Calculated properties

HfNb7Si8O32 (space group I-42m, No. 121); r²SCAN; formation energy per atom -2.89 eV/atom
La10Sb3Te3(0001) surface (space group P-62m, No. 189); r2SCAN+rVV10; surface energy γ 0.91 J m⁻²
Na2ZnGaF7 (space group Imma); r²SCAN; magnetization M 0.00 Bohr magnetons per atom
Ag4As2O5(1 0 0) surface (space group Pnna, No. 52); r²SCAN; surface energy γ 0.12 J m⁻²